First-principles data

Formula & System & Functional & Remark & Result \\
\hline
Si(100)-(2×1), with one NH2 and one H on each dimer, and every NH2 on the same side of the row & reaction N-H* + Si2Cl6 → N-Si(SiCl3)Cl2* + HCl (first ligand exchange; SiCl3 = trichlorosilyl), 1.18 nm² cell & HSE06-D3(BJ)//r2SCAN+rVV10 & not checked against measurements & adsorption energy E$_{ads}$ of the reactant (negative = exothermic) -0.86 eV; ΔE from infinitely separated reactants to infinitely separated products -0.42 eV; reaction energy ΔE from non-interacting reactants to adsorbed products, desorption not included -1.24 eV; desorption energy E$_{des}$ of the gaseous product 0.81 eV \\
hydroxylated α-cristobalite SiO$_{2}$(101) with 4.9 single silanols per nm² & reaction O-AlMeCl* + H2O → O-AlCl(OH)* + CH4 (co-reactant's ligand exchange; following O-H* + AlMe2Cl → O-AlMeCl* + CH4; the grafted Al is bonded to one O and one OH of the surface), surface supercell of 1.63 nm² & RPBE//r2SCAN+rVV10 & not checked against measurements & E$_{ads}$ before reaction (negative = bound) -0.81 eV; reaction energy after desorption of the gaseous product, relative to the separated reactants -1.35 eV; reaction energy ΔE, separated reactants → separated products, at the most favorable site found -1.55 eV; product-complex energy relative to the separated reactants (products adsorbed, not yet desorbed) -1.27 eV; E$_{des}$ of the gaseous product -0.09 eV \\
6-coordinate surface site on α-AlF$_{3}$(01-12) & ligand transfer F* + BCl3 → Cl* + BFCl2, which hands Cl to a top Al atom (originally bonded to 6 F; already with 2 Cl in place of as many F), cell area 1.92 nm² & rev-vdW-DF2//r2SCAN+rVV10 & not checked against measurements & E$_{ads}$ before reaction (negative = bound) -0.84 eV; final-state energy before desorption, relative to the separated reactants 1.58 eV \\
bare (0001) face of alpha-phase Al$_{2}$O$_{3}$ & etch step CF4(g) → CF2 (on 1 O) + 2 F (each on 1 Al) (CF4 breaking its C-F bond), cell area 1.37 nm² & RPBE//r2SCAN+rVV10 & not checked against measurements & E$_{ads}$ before reaction (negative = bound) 0.12 eV; E(product) − E(separated reactants) -2.01 eV \\
otherwise H-covered Si0.5Ge0.5(001)-2×1, strained to the lattice of Si (−2.0%) & reaction SiH2Cl2(g) → SiH2Cl* + Cl* (dissociative adsorption) at the two atoms of one dimer (bare Ge and bare Ge), 2.36 nm² cell & r2SCAN+rVV10 & not checked against measurements; one random arrangement of the alloy & E$_{ads}$ before reaction (negative = bound) -0.43 eV; energy of the product relative to the separated reactants -1.58 eV \\
clean Al0.5Ga0.5As(110) & reaction AsH3(g) → AsH2* + H* (dissociative adsorption; AsH2 goes to the Ga atom and H to the As atom) at two bonded surface atoms (bare Ga and bare As), 1.36 nm² cell & HSE06-D3(BJ)//r2SCAN+rVV10 & not checked against measurements; one random arrangement of the alloy & E$_{ads}$ before reaction (negative = bound) -0.84 eV; energy of the product relative to the separated reactants -0.88 eV \\
monolayer MoS2, with one top S in 16 missing & etch step CHF3(g) → CHF2 (on 1 S) + F (on 2 Mo) (CHF3 breaking its C-F bond), 1.40 nm² cell & HSE06-D3(BJ)//r2SCAN+rVV10 & not checked against measurements & E$_{ads}$ before reaction (negative = bound) -0.23 eV; E(product) − E(separated reactants) 1.07 eV \\
GaN(0001) with every outermost Ga singly capped (OH:H$_{2}$O = 3:1) & etch step *Ga + *OH + HF(g) → *Ga-F + H2O(g) (HF turning OH into H2O), cell area 1.05 nm² & rev-vdW-DF2//r2SCAN+rVV10 & not checked against measurements; the polar slab has an unscreened field; the surface is metastable, as it has a lower form & E$_{ads}$ before reaction (negative = bound) -0.84 eV; ΔE$_{r}$ from isolated reactants to desorbed products -0.26 eV; ΔE$_{rxn}$ (separated reactants → separated products, most favourable site found) -0.33 eV; final-state energy before desorption, relative to the separated reactants -0.63 eV; desorption energy (E$_{des}$) of the gas-phase product 0.36 eV \\
Cl-terminated m-HfO$_{2}$(-111) (9.2 Cl nm⁻²) & ligand transfer Cl* + BBr3 → Br* + BClBr2, which hands Br to a top Hf atom (originally bonded to 4 O and 3 Cl), cell area 1.31 nm² & HSE06-D3(BJ)//r2SCAN+rVV10 & not checked against measurements; includes the strain of a crowded layer & E$_{ads}$ before reaction (negative = bound) -0.55 eV \\
otherwise H-covered 4H-SiC(0001) with bilayer steps & reaction NH3(g) → NH2* + H* (dissociative adsorption; NH2 goes to the Si atom and H to the C atom) at an atom of a step's edge and a top atom bonded to it (bare C and bare Si), 2.62 nm² cell & RPBE//r2SCAN+rVV10 & not checked against measurements & E$_{ads}$ before reaction (negative = bound) -1.20 eV; energy of the product relative to the separated reactants -2.83 eV \\
Ge(001)-2x1:H & reaction GaCl3(g) + H* → GaCl2* + HCl(g) (exchange with a surface group; the two bonds swap partners) at a surface Ge atom, surface supercell of 2.56 nm² & HSE06-D3(BJ)//r2SCAN+rVV10 & not checked against measurements & E$_{ads}$ before reaction (negative = bound) -0.97 eV; reaction energy after desorption of the gaseous product, relative to the separated reactants -0.19 eV; product-complex energy relative to the separated reactants (products adsorbed, not yet desorbed) -0.61 eV; E$_{des}$ of the gaseous product 0.42 eV \\
MgF$_{2}$ surface with (110) orientation & ligand transfer F* + Hhfac → hfac* + HF, which hands hfac to a top Mg atom (originally bonded to 5 F), cell area 1.58 nm² & RPBE//r2SCAN+rVV10 & not checked against measurements & E$_{ads}$ before reaction (negative = bound) -0.02 eV; ΔE$_{rxn}$ (separated reactants → separated products, lowest-energy surface configuration found) 0.62 eV \\
a-Si$_{3}$N$_{4}$ (4.3 F nm⁻², 4.3 NH nm⁻²) & etch step F2(g) → F (on a further H) + F (on a further N), with the surface's N-H parted, which frees HF (the first reaction of F2 near the Si-N back bond of (*N)SiF3; once the site has reacted with 2 HF), at a site with one Si that starts bonded to F at 1.57, F at 1.58, F at 1.58 and N at 1.67 Å, 1.16 nm² cell & HSE06-D3(BJ)//r2SCAN+rVV10 & not checked against measurements; one patch of a glass that a learned potential made; one site of one small amorphous model; the surface is metastable, as it has a lower form & adsorption energy E$_{ads}$ before reaction (negative = exothermic) -0.04 eV \\
otherwise H-covered AlN(0001) & reaction NH3(g) + Cl* → NH2* + HCl(g) (exchange with a surface group; the molecule's H atom bonds to the surface group's Cl atom, and the rest of the molecule stays on the surface) at a surface Al atom, H on three top atoms in four, a neighbouring Al bears H, 1.00 nm² cell & RPBE//r2SCAN+rVV10 & not checked against measurements & E$_{ads}$ before reaction (negative = bound) -2.00 eV; reaction energy after desorption of the gaseous product, relative to the separated reactants 0.17 eV \\